First-principles data

Crystal; Symmetry; Functional; Cohesive energy by AFQMC [eV per atom]; Share of the cohesive energy that comes from correlation [%]
Mg2SiSe4; I-4; AFQMC on cohesion (with the RPA's size correction); 3.67; 37
NaCa2CuS3; R3m; AFQMC on cohesion (with the RPA's size correction); 4.17; 32
MgBe8C3N2; P-3m1; AFQMC on cohesion (with the RPA's size correction); 4.98; 27
Pb2ZrTiO6; I4mm; AFQMC on cohesion (with the RPA's size correction); 6.01; 44
MgBeTe2; P3m1; AFQMC on cohesion (with the RPA's size correction); 3.11; 38
Sn3S4; C2/m; AFQMC on cohesion (with the RPA's size correction); 3.64; 56
Li2B3O4N; I-4m2; AFQMC on cohesion (with the RPA's size correction); 5.93; 29
LiBe4P3; I-4m2; AFQMC on cohesion (with the RPA's size correction); 3.73; 36
BeGeAs2; I-42d; AFQMC on cohesion (with the RPA's size correction); 3.62; 46
LiB2CN; Pnma; AFQMC on cohesion (with the RPA's size correction); 5.61; 33
BaMgAsF; P63mc; AFQMC on cohesion (with the RPA's size correction); 4.04; 31
TlCd2AuS4; I4/m; AFQMC on cohesion (with the RPA's size correction); 2.92; 55
Fr2HgO2; I4/mmm; AFQMC on cohesion (with the RPA's size correction); 2.60; 67
Be2SiON2; Cmc21; AFQMC on cohesion (with the RPA's size correction); 5.98; 30
K3Ag3As2; R-3m; AFQMC on cohesion (with the RPA's size correction); 2.51; 59
YSc5N6; C2/m; AFQMC on cohesion (with the RPA's size correction); 6.51; 39
Y2PtZrO6; C2/m; AFQMC on cohesion (with the RPA's size correction); 6.89; 33
TlCu3ZnS3; Pmm2; AFQMC on cohesion (with the RPA's size correction); 3.38; 52
CdZnTe2; P-4m2; AFQMC on cohesion (with the RPA's size correction); 2.35; 44
BaZrO3; I4/mcm; AFQMC on cohesion (with the RPA's size correction); 6.88; 33